{"compound": "tungsten (110) surface, bare before adsorption, with 3.5 × 10¹⁴ S atoms/cm² adsorbed", "system": "A = 0.85 nm² per surface cell", "method": "r²SCAN+rVV10", "average Bader charge, before surface modification, on surface W atoms that receive 1 added S [e]": -0.07, "⟨q_Bader⟩ after modification, surface W coordinated by 1 added S [e]": 0.16, "avg. W-W back bond length, surface before modification, intact bonds, surface W with 1 added S [Å]": 2.717, "mean interatomic distance along intact W–W back bonds in the modified surface, for surface W binding 1 added S [Å]": 2.725}